Task: estimate the r²SCAN result for DyPtGe [Pnma].
Answer: absorption of a small sphere in water (400 to 700 nm) 16 μm²/μm³ and absorption of a small sphere in water (700 to 1350 nm) 7.8 μm²/μm³

Q: What does r²SCAN give for PdNi [Cmcm, #63]?
A: The mean Bader basin volume (Pd) is 15.0 Å³.